DFT results

formula & space group & case & theory & remark & result \\
\hline
Ga8 Rh1 Se7 & C2/m & dopants close together & rVV10 & doubtful & M_tot per cell 0.122 Bohr magnetons; max. atomic spin moment m_s 0.029 Bohr magnetons \\
Pt1 Se6 Ta2 & C2/m & isolated sheet, thickness of 2 layers & r2SCAN+D3(BJ) & - & calculated band gap E_g 0.00 eV \\